Calculated properties

Calculations on Ba3Pt2Au4 (C2/m) with DFT-r2SCAN yield an absorption cross section per unit volume of a small sphere in water from 400 to 700 nm of 14 μm²/μm³ and an absorption cross section per unit volume of a small sphere in water from 700 to 1350 nm of 7.2 μm²/μm³.
With DFT-r2SCAN, we obtain for monoclinic Ca2Ag2Ge (C2/c) a hyperbolic spectral bandwidth Δ(ħω) of 0.00 eV and an average interband dielectric loss factor ε″ over the 800–2500 nm band of 32.